Simulation summary

Compound, Symmetry, Functional, ⟨ħω_p⟩ [eV]
Ga3CoSc, "Pm-3m, #221", "r²SCAN, from the Fermi surface", 2.54
Li3MgGe, R3m, "r²SCAN+rVV10, from the Fermi surface", 4.45
Sc2AlB2, P-6m2, "r²SCAN, from the Fermi surface", 5.36
Ti3B4, Immm, "r²SCAN, from the Fermi surface", 4.03
MoB3, R-3m, "r²SCAN, from the Fermi surface", 2.97
Pt3S2, "R32, #155", "r²SCAN, from the Fermi surface", 3.23
Cd2Pt3, "I4/mmm, #139", "r²SCAN, from the Fermi surface", 6.40
CdCs, "P-1, #2", "r²SCAN+rVV10, from the Fermi surface", 1.73
LaTe3, "Cmcm, #63", "r²SCAN, from the Fermi surface", 5.69
Y4ZrSi3, P-31m, "r²SCAN, from the Fermi surface", 2.08
Al3Co7, "C2/m, #12", "r²SCAN, from the Fermi surface", 5.40
HfNiAu, I4mm, "r²SCAN, from the Fermi surface", 4.40